According to MACE-MPA-0 (machine-learned potential), Ti3Ta2Co4Cu in P4mm (remark: doubtful: it relaxed to a cell whose proportions differ from the given one's by over 8%) has a shear modulus (VRH average) of 43.84 GPa, a Hill-averaged Young's modulus of 121.1 GPa, a c11 of 202.7 GPa, a c12 of 135.2 GPa, a c13 of 161.9 GPa and a c33 of 232.8 GPa. At the DFT-PBEsol level, RuCoRh in I4mm (in the RuCoNi lattice) shows a direction-averaged ρλ of 4.346 10⁻¹⁶ Ω m², a ρλ figure of merit for basal-plane transport of 3.633 10⁻¹⁶ Ω m² and a ρ0 × λ (∥ c) of 7.158 10⁻¹⁶ Ω m². At the DFT-PBEsol level, Sc2ZrAs2S2 in Pmmm ((010)-plane biaxial strain: -3%) shows a volume per atom of 19.6 Å3/atom. According to optB88-vdW, Pb2TiSnO6 in P4/mmm (remark: doubtful) has a directional harmonic mean hole mass ⟨1/mh*⟩⁻¹ of 1.436 m_e.